First-principles data

r2SCAN+D4 with independent particles and r2SCAN+D4's gap, where absorption reaches 1 per μm predicts that GeSb3Te5I (space group R3m, #160) (remark: by direct transitions alone, 0.09 eV above the indirect gap) has a photon energy at which absorption reaches 1 per μm of 0.69 eV.
DFT-r2SCAN predicts that KCuIn2S4 (space group I-4, #82) has a volume of 25.5 Å³/atom.
DFT-r2SCAN predicts that NiPtS2 (space group Pmmm, #47) has a density of 7.71 g/cm³, an energy above competing phases of 25 meV/atom, a cohesive energy of 4.55 eV/atom and a states at Fermi level of 0.07 per eV per atom.
an independent-particle absorption spectrum (r2SCAN+rVV10, shifted to HSE06's gap) predicts that Be10P2Se7 (space group I-4m2, #119) has an electronic permittivity by independent particles of 6.32, a long-wave birefringence by independent particles of 0.025, a long-wave refractive index by independent particles of 2.51, a spread of the onset of absorption between polarisations of 2.26 eV and a theoretical height of the onset of absorption above the band gap of 1.00 eV.